Within DFT-LDA, VPt7 (space group Fm-3m) (under 2 GPa pressure) (remark: doubtful) is found to have a net magnetic moment μ of 0.13 μB per atom.
Within HSE06+D3(BJ), 1T-niobium disulfide (space group P-3m1) (under 0.5 GPa pressure) is found to have a near-Fermi-level density of states (DOS, window half-width ≈ 0.2 eV) of 0.423 states/eV per atom and a Fermi-surface average of v_F of 6.037 10⁵ m/s.
Within HSE06 hybrid DFT, HgZn3Se3Te (space group Imm2) is found to have a theoretical density of 6.067 g/cm3, a mean nearest-neighbor separation of 2.526 Å, an a-axis lattice constant of 8.383 Å, a lattice parameter b of 8.393 Å, a c of 11.84 Å and an average distance from the Hg site to its 4 nearest neighbors of 2.686 Å.
Au5PbGe (space group P4/mmm) was studied in DFT-LDA, where its calculated band gap equals 0.00 eV.
CoPt2Zn (space group P4mm) was studied in HSE06 hybrid DFT, where its net magnetic moment μ equals 0.57 μB per atom.
Hf2FeN (space group P63/mmc) was studied in GGA-PBEsol, where its net magnetic moment μ equals 0.17 μB per atom.
Ti3IrPt2Si3 (space group P3m1) was studied in DFT-LDA (remark: doubtful: the average over energy may be far from the value at the Fermi level itself, and can even change the other way), where its near-Fermi-level density of states (DOS, window half-width ≈ 0.2 eV) equals 0.480 states/eV per atom.
Within GGA-PBEsol, Rh4NiSi2 (space group R-3m) is found to have a mean atomic volume of 13.1 A^3/atom.
Within rVV10, C3Cl3N3 (space group C2/c) is found to have a calculated band gap of 3.48 eV.
ZrCuAl (space group P-62m) was studied in GGA-PBEsol, where its theoretical density equals 6.212 g/cm3, its mean nearest-neighbor separation equals 2.584 Å, its a-axis lattice constant equals 6.543 Å, its c equals 3.931 Å and its average distance from the Cu site to its 9 nearest neighbors equals 2.662 Å.
La5As4Bi (space group I4/mmm) (-3% uniaxial strain parallel to [110]) was studied in revTPSS, where its mean atomic volume equals 29.8 A^3/atom.
Within SOGGA, TiAl2 (space group I41/amd) is found to have a near-Fermi-level density of states (DOS, window half-width ≈ 0.4 eV) of 0.453 states/eV per atom.
Pb3TaTi2O9 (space group P-3m1) was studied in SCAN, where its near-Fermi-level density of states (DOS, window half-width ≈ 0.4 eV) equals 0.260 states/eV per atom.
NbSTe (space group Cm) (under 1.5 GPa pressure) was studied in optB86b-vdW (remark: doubtful: the average over energy may be far from the value at the Fermi level itself, and can even change the other way), where its near-Fermi-level density of states (DOS, window half-width ≈ 0.4 eV) equals 0.710 states/eV per atom.
cubic sodium selenoantimonate (under 4.5 GPa pressure) was studied in GW (G0W0 from PBE), where its calculated minimum direct energy gap equals 1.745 eV.
Within MS0, HgSbAs (space group P3m1) is found to have a mean atomic volume of 24.8 A^3/atom.